First-principles data

HfRhAs (Pnma); r2SCAN; density of states within about 0.4 eV of the Fermi level 0.218 states/eV per atom
Co3Al3Si4 (Im-3m), aluminum-site zinc, on 1 of 12 sublattice sites; HSE06; density of states within about 0.4 eV of the Fermi level 0.211 states/eV per atom
(11-20)-oriented Ti2Co2NiSi4 surface (P-3m1), d_slab = 7.6 Å; HISS (remark: doubtful: it includes the strain energy of another functional's geometry); surface energy 2.0 J/m2
Cs2KRhCl6 (Fm-3m); HSE06; volume 31 Å³/atom